Simulation summary

TiRhCoGa in F-43m, No. 216 by RPA@PBEsol (remark: not the ground state; doubtful: it includes the strain energy of another functional's geometry) -> formation energy -0.7 eV per atom
InB2N3 in P63/m by PET-OMAD-S (machine-learned potential) (remark: doubtful: it includes the strain energy of another functional's geometry) -> formation energy -0.6 eV per atom